Within DFT-r2SCAN, MnCo2B2 in Cmmm is found to have a volume per atom of 9.2 Å³ per atom.
Sc3Sr3Sb4 in C2/m, #12 was studied in DFT-r2SCAN, where its volume per atom equals 31.1 Å³ per atom.
AsTeO4Br in Pnma, #62 was studied in r2SCAN+rVV10, where its volume per atom equals 17.3 Å³ per atom.
Within r2SCAN+rVV10, Cu2PF in P-1, #2 (NM calculation) is found to have a volume per atom of 13.5 Å³ per atom.